Task: estimate the r2SCAN meta-GGA result for SrNiPtSn2 (P4/nmm).
Answer: calculated VBM–CBM gap 0.00 eV

Task: estimate the r2SCAN+SOC result for the zinc indium antimonide Zn2InSb2 (I4/mmm) (+2.4% biaxial (110) strain at constant perpendicular cell length).
Answer: mean density of states in a window of roughly ±0.2 eV centred on E_F 0.301 states/eV per atom, E(ε) − E(0) 5.039 meV/atom and average in-plane normal stress (+ tensile, − compressive) 1.295 GPa

Q: What does DFT (PBEsol) give for CrPt2Sn intermetallic (Fm-3m) (remark: not the ground state; without LO-TO splitting)?
A: The ω_max(Γ) is 192 cm⁻¹.

Task: estimate the SevenNet-0 (machine-learned potential) result for the barium lead molybdenum oxide Ba2PbMoO6 (C2/m) (remark: without LO-TO splitting).
Answer: ω_max(Γ) 716 cm⁻¹